Calculated properties

r2SCAN meta-GGA gives ScAg2Cd [Fm-3m, cubic] a B0 of 92 GPa. DFT (PBEsol) gives HgCd3Te4 [P-4m2] a B0 of 42 GPa. r2SCAN meta-GGA gives Bi3Ge6MoO18 [P3, trigonal] a B0 of 59 GPa. r2SCAN meta-GGA gives Mn3Co3Ga2 [Pmmm, orthorhombic] a B0 of 100 GPa. r2SCAN meta-GGA predicts that PrPt3P [P4/nmm, tetragonal] has a B0 of 168 GPa. r2SCAN+rVV10 gives Ca2Pd3Al [R-3m, rhombohedral] a B0 of 97 GPa. r2SCAN meta-GGA gives Ni7PdSi8 [P-1, triclinic] a B0 of 178 GPa. r2SCAN meta-GGA gives Rb2LiGaF6 [Fm-3m, cubic] a B0 of 51 GPa. r2SCAN meta-GGA predicts that CsMn4S8 [R-3m, rhombohedral] has a B0 of 24 GPa. r2SCAN meta-GGA gives Ba4AlSi3 [Pmm2, orthorhombic] a B0 of 31 GPa. r2SCAN+rVV10 gives BaPd2Ga [Pnma, orthorhombic] a B0 of 72 GPa. r2SCAN meta-GGA gives tantalum trialuminide [C2/m, monoclinic] a B0 of 116 GPa. r2SCAN+rVV10 gives BiCd2AlO6 [R3] a B0 of 154 GPa. r2SCAN meta-GGA predicts that Sr3(AsO4)2 [R-3m] has a B0 of 92 GPa. r2SCAN meta-GGA predicts that MgZr3N4 [Pm-3m] has a B0 of 245 GPa. r2SCAN+rVV10 predicts that Sc5Sb3S [P63/mcm, hexagonal] has a B0 of 88 GPa. r2SCAN meta-GGA gives Rb2Zn5Sb4 [Cmcm, orthorhombic] a B0 of 38 GPa. r2SCAN meta-GGA gives BaRu6O12 [P4/n, tetragonal] a B0 of 151 GPa. r2SCAN meta-GGA predicts that TaFeB [Pnma] has a B0 of 271 GPa. r2SCAN+rVV10 predicts that GdBiSe3 [R3m, rhombohedral] has a B0 of 34 GPa. r2SCAN meta-GGA gives Cu4Hg8Ga3TaS16 [I-4, tetragonal] a B0 of 64 GPa. r2SCAN meta-GGA predicts that LiTmCu4 [F-43m, cubic] has a B0 of 99 GPa. r2SCAN meta-GGA gives TiFeGe [P-62m, hexagonal] a B0 of 144 GPa. DFT (PBEsol) predicts that LiPr2Ir2 [Immm, orthorhombic] has a B0 of 79 GPa.